Within rev-vdW-DF2, SiCH3 adsorbed on Co/Si-terminated CoSi2(110) is found to have a net Bader charge on the adsorbate of 0.21 e, a work function change on adsorption (one adsorbate per 1.21 nm²) of -0.41 eV and a highest harmonic wavenumber of the adsorbate of 3026 cm-1.

Pt(MeCp)Me3 adsorbed on bare NiSi(010), in the setting Pnma, whose b is the shortest axis (associative (non-dissociative) adsorption at 0.89 nm⁻²) was studied in r²SCAN+rVV10 (remark: partly dissociated, with a bond stretched by over 18%; the thin slab distorts; the surface is metastable, as it has a lower form; at best metastable, as a reacted form is lower in r2SCAN+rVV10), where its net Bader charge on the adsorbate equals -0.54 e and its work function change on adsorption equals -0.71 eV.

Within r²SCAN+rVV10, MoOCl4 on clean Si(100)-p(2×2) with buckled dimers (associative (non-dissociative) adsorption at 0.85 nm⁻²) (remark: partly dissociated, with a bond stretched by over 18%; at best metastable, as a reacted form is lower in r2SCAN+rVV10) is found to have a net Bader charge on the adsorbate of -2.40 e, a vacuum level shift on adsorption of 0.35 eV and a magnitude of the adsorbate's Hirshfeld spin moment of 2.83 μB.

atomic I adsorbed on Al/Ni-terminated NiAl(110) precovered with 3.2 I per nm² (supercell area of 0.94 nm²) was studied in rev-vdW-DF2, where its net Bader charge on the adsorbate equals -0.40 e, its work function change on adsorption equals -0.12 eV and its highest harmonic wavenumber of the adsorbate equals 104 cm-1.

Within r²SCAN+rVV10, SiMe2(NMe2)2 adsorbed on bare Si0.5Ge0.5(100), with buckled dimers (p(2×2)) (associative (non-dissociative) adsorption at 0.82 nm⁻²) (remark: one random arrangement of the alloy; at best metastable, as a reacted form is lower in r2SCAN+rVV10) is found to have a net Bader charge on the adsorbate of -0.06 e and a vacuum level shift on adsorption of -1.47 eV.

RuCp2 adsorbed on fluorinated bixbyite In2O3(111), with 3.4 bridging F per nm² (associative (non-dissociative) adsorption at 0.56 nm⁻²) was studied in r²SCAN+rVV10, where its net Bader charge on the adsorbate equals 0.11 e and its vacuum level shift on adsorption equals -0.71 eV.

the N2H4/amorphous SiO2 adsorption system, dried surface with strained, exposed silicon and 1.4 free OH per nm² (associative (non-dissociative) adsorption at 0.69 nm⁻²) was studied in r²SCAN+rVV10 (remark: one small patch, and a learned potential made the glass; the surface is metastable, as it has a lower form), where its net Bader charge on the adsorbate equals 0.07 e and its vacuum level shift on adsorption equals -0.71 eV.

Within r²SCAN+rVV10, H2O2 adsorbed on a free monolayer of WSe2 (coverage 0.66 per nm², intact) is found to have a net Bader charge on the adsorbate of -0.03 e and a vacuum level shift on adsorption of 0.43 eV.

Within rev-vdW-DF2, CCCH2O adsorbed on Cu(111) is found to have a net Bader charge on the adsorbate of -1.03 e, a work function change on adsorption (one adsorbate per 0.9 nm²) of -0.44 eV and a highest harmonic wavenumber of the adsorbate of 2922 cm-1.

Within rev-vdW-DF2, BN adsorbed on Si-terminated C54-TiSi2(111) (remark: the surface itself rearranges) is found to have a net Bader charge on the adsorbate of -2.06 e, a work function change on adsorption (one adsorbate per 1.36 nm²) of 0.01 eV and a highest harmonic wavenumber of the adsorbate of 1192 cm-1.

Within rev-vdW-DF2, Al(CH3)3 adsorbed on the Rh(111) surface precovered with 3.0 × 10^14 CH3/cm² (supercell area of 1.01 nm²) (remark: the search may have missed a lower arrangement of the layer) is found to have a net Bader charge on the adsorbate of 0.76 e, a work function change on adsorption of 0.10 eV and a highest harmonic wavenumber of the adsorbate of 3008 cm-1.

CH3CH(CH)NC(CH3)O on Co(0001) was studied in rev-vdW-DF2, where its net Bader charge on the adsorbate equals -0.97 e, its work function change on adsorption (one adsorbate per 0.85 nm²) equals -1.14 eV and its highest harmonic wavenumber of the adsorbate equals 3067 cm-1.

Within rev-vdW-DF2, CH2CHC adsorbed on Si-terminated PtSi(011) (axes b < a < c) is found to have a net Bader charge on the adsorbate of -1.36 e, a work function change on adsorption (one adsorbate per 1.58 nm²) of -0.32 eV and a highest harmonic wavenumber of the adsorbate of 3009 cm-1.

Within r²SCAN+rVV10, SiH2(NMe2)2 adsorbed on amorphous HfO2 with 6.7 OH per nm² (associative (non-dissociative) adsorption at 0.84 nm⁻²) (remark: one small patch, and a learned potential made the glass) is found to have a net Bader charge on the adsorbate of 0.02 e and a vacuum level shift on adsorption of -0.20 eV.

CH2C on the (111) surface of iridium precovered with 3.9 iodine atoms per nm² (supercell area of 1.03 nm²) was studied in rev-vdW-DF2, where its net Bader charge on the adsorbate equals -0.36 e, its work function change on adsorption equals -0.03 eV and its highest harmonic wavenumber of the adsorbate equals 3082 cm-1.

Within rev-vdW-DF2, CCC on Al/Sc-terminated Al3Sc(111) is found to have a net Bader charge on the adsorbate of -2.98 e, a work function change on adsorption (one adsorbate per 1.16 nm²) of 0.18 eV and a highest harmonic wavenumber of the adsorbate of 1608 cm-1.

MoON adsorbed on the Mo/N-terminated (001) surface of β-Mo2N was studied in rev-vdW-DF2, where its net Bader charge on the adsorbate equals -1.07 e, its work function change on adsorption (one adsorbate per 1.08 nm²) equals 0.13 eV and its highest harmonic wavenumber of the adsorbate equals 759 cm-1.

Within r²SCAN+rVV10, EtCOOH adsorbed on Ru(0001), with a quarter layer of O in hcp hollows (2×2) (associative (non-dissociative) adsorption at 0.99 nm⁻²) is found to have a net Bader charge on the adsorbate of 0.04 e and a work function change on adsorption of -0.92 eV.

Within rev-vdW-DF2, MoO2Cl2 adsorbed on the Mo(110) surface precovered with 10.7 × 10^14 NH/cm² (supercell area of 1.12 nm²) (remark: the layer rearranges into a higher form than its reference, and a lower one may exist) is found to have a net Bader charge on the adsorbate of -2.17 e, a work function change on adsorption of 1.42 eV and a highest harmonic wavenumber of the adsorbate of 546 cm-1.

Within rev-vdW-DF2, Ru(cyclo[C(CHCH3)CHCHCHCH])(EtCp) adsorbed on Al-terminated RuAl(100) (remark: a bond is so stretched that an adsorbate may be little more than its pieces) is found to have a net Bader charge on the adsorbate of -2.65 e, a work function change on adsorption (one adsorbate per 1.61 nm²) of -0.05 eV and a highest harmonic wavenumber of the adsorbate of 3141 cm-1.

Within r²SCAN+rVV10, MeSO3H adsorbed on amorphous Si2N2O with 1.7 NH2, 3.4 OH and 3.4 NH per nm² (associative (non-dissociative) adsorption at 0.85 nm⁻²) (remark: one small patch, and a learned potential made the glass; the surface is metastable, as it has a lower form; at best metastable, as a reacted form is lower in r2SCAN+rVV10) is found to have a net Bader charge on the adsorbate of -0.03 e and a vacuum level shift on adsorption of 0.42 eV.

CH2C(CH)CCH* on mixed Ru/Si-terminated RuSi(110) (CsCl structure) was studied in rev-vdW-DF2, where its net Bader charge on the adsorbate equals -2.35 e, its work function change on adsorption (one adsorbate per 0.97 nm²) equals -0.63 eV and its highest harmonic wavenumber of the adsorbate equals 3119 cm-1.

EtSH adsorbed on bare cubic TaN(100), distorted (associative (non-dissociative) adsorption at 0.65 nm⁻²) was studied in r²SCAN+rVV10 (remark: the thin slab distorts; the surface is metastable, as it has a lower form), where its net Bader charge on the adsorbate equals 0.01 e and its work function change on adsorption equals -0.45 eV.

CH2CCH on W(110) was studied in rev-vdW-DF2, where its net Bader charge on the adsorbate equals -1.36 e, its work function change on adsorption (one adsorbate per 1.14 nm²) equals -0.29 eV and its highest harmonic wavenumber of the adsorbate equals 3068 cm-1.